Calculated properties

| compound | space group | system | theory | remark | result |
|---|---|---|---|---|---|
| Mg2Pb4Se5Te | P-3m1, No. 164 | - | DFT (PBEsol) | doubtful: the gap is so narrow that the bands may be inverted | hole mass (harmonic mean over directions) 0.122 m_e |
| Pb2HfCaO6 | P4mm, No. 99 | - | hybrid DFT (HSE06) | - | density 8.329 g/cm³; mean distance to the nearest neighbour 2.138 Å; lattice constant a 4.113 Å; lattice constant c 8.589 Å |
| Ag4Mg2Sr | I4/mmm, No. 139 | - | vdW-DF3-opt2 | - | calculated band gap 0.0 eV |
| Ni2Ti | Fd-3m, No. 227 | - | vdW-DF-C09 | - | density of states within about 0.2 eV of the Fermi level 1.284 states/eV per atom |
| BaSrPt2Pb6 | Amm2 | - | DFT (PBEsol) | - | formation energy -0.4 eV per atom |
| Mg2TaN3 | C2/c | +0.75% uniaxial strain along [010] | DFT (r2SCAN) | - | electron effective mass 0.61 electron masses |
| Ge5S2SeTe2 | C2/m, No. 12 | - | PET-OMat-S (machine-learned potential) | without LO-TO splitting | highest zone-center phonon 176 cm⁻¹ |
| C4Cl3CoO4Pb | R3 | - | rVV10 | - | volume 20 Å³ per atom |